| formula | case | method | result |
|---|---|---|---|
| gaseous MoH2F4 | name: tetrafluorodihydridomolybdenum | ωB97M-V//ωB97X-D3(BJ) | cation relaxation energy (E_rearranged − E_neutral geometry) -3.91 eV; ΔE for anion relaxation from the neutral equilibrium structure -0.55 eV |
| gaseous AuMe | name: methylgold | ωB97M-V//ωB97X-D3(BJ) | energy of the relaxed cation relative to the cation at the neutral geometry -0.06 eV; ΔE for anion relaxation from the neutral equilibrium structure -0.06 eV |
| gaseous Zr(SH)4 | name: tetrakis(sulfanyl)zirconium | ωB97M-V//ωB97X-D3(BJ) | energy of the relaxed cation relative to the cation at the neutral geometry -0.82 eV; ΔE for anion relaxation from the neutral equilibrium structure -0.57 eV |
| gaseous TaClBr3 | name: tribromochlorotantalum | ωB97M-V//ωB97X-D3(BJ) | energy of the relaxed cation relative to the cation at the neutral geometry -0.35 eV; ΔE for anion relaxation from the neutral equilibrium structure -0.28 eV |